First-principles data

| Compound | Symmetry | Case | Functional | Remark | Surface energy [J m-2] |
|---|---|---|---|---|---|
| AuGaSe2 | Pna21 | (010) surface, 12.8 Å film | DFT (r2SCAN) | - | 0.17 |
| ThCr2Si2-type BaRu2As2 | I4/mmm | (101) surface, 11.8 Å film | DFT (PBEsol) | - | 1.42 |
| (010) Hg3 S1 Se2 surface | Cc | 12.8 Å film | HSEsol | doubtful: it includes the strain energy of another functional's geometry | 0.22 |
| (100) potassium manganese chloride surface | P4/mbm | 10.3 Å film | SCAN+rVV10 | not the ground state; doubtful: it includes the strain energy of another functional's geometry | 0.30 |
| (0001) tin ditelluride surface | P3̄m1 | 11.4 Å film | hybrid DFT (HSE06) | doubtful: it includes the strain energy of another functional's geometry | 0.00 |
| (112̄0) C1 N2 Nb1 Ta2 surface | P3m1 | 4.4 Å film | r2SCAN+SOC | doubtful: it includes the strain energy of another functional's geometry | 3.18 |
| Lu2O2Se | P63/mmc | (11-20) surface, 3.7 Å film | r2SCAN+D3(BJ) | - | 1.19 |
| Hf5Zn | P4/mmm | (110) surface, 4.4 Å film | r2SCAN+D3(BJ) | - | 1.93 |